planar-constrained hexagonal h-AlN with 4.17% of the cations replaced by Be and 4.17% by Sn, fully relaxed Al₄₄Be₂Sn₂N₄₈ supercell, one special quasi-random structure
functional: r2SCAN+rVV10
effective coordination number around N: 4.5
average bond length lav of N: 1.944 Å